Calculated properties

formula  system  method  remark  result
amorphous indium gallium zinc oxide with an atomic ratio of In:Ga:Zn = 2:1:2  O atom (bonded to 2 In and 2 Zn at 1.94 to 2.25 Å), quenched sample no. 2, free of defects  r2SCAN  such values missed their lab check; a learned potential made the glass  ¹⁷O quadrupolar coupling constant C_Q 1.91 MHz; asymmetry parameter η of the electric field gradient tensor 0.76
non-crystalline InGaZnO₄  O atom (bonded to 1 In, 1 Ga and 2 Zn at 2.03 to 2.12 Å), quenched sample no. 2, free of defects  r2SCAN  such values missed their lab check; a learned potential made the glass  ¹⁷O quadrupolar coupling constant C_Q -2.08 MHz; asymmetry parameter η of the electric field gradient tensor 0.59
amorphous indium gallium zinc oxide with an atomic ratio of In:Ga:Zn = 4:1:1  O atom (bonded to 3 In and 1 Zn; 2.82 Å from the defect) at an O vacancy (charge 0; the missing O was bonded to 2 In, 1 Ga and 1 Zn; nearest metals Ga at 1.3 Å, In at 2.0 Å, In at 2.4 Å, Zn at 2.5 Å and In at 3.5 Å)  HSE06 on r2SCAN geometries  such values missed their lab check; a learned potential made the glass  ¹⁷O quadrupolar coupling constant C_Q -4.31 MHz
amorphous indium gallium zinc oxide with an atomic ratio of In:Ga:Zn = 3:1:2  O atom (bonded to 3 In and 1 Zn at 2.05 to 2.28 Å), quenched sample no. 6, free of defects  HSE06 on r2SCAN geometries  such values missed their lab check; a learned potential made the glass  ¹⁷O quadrupolar coupling constant C_Q 2.34 MHz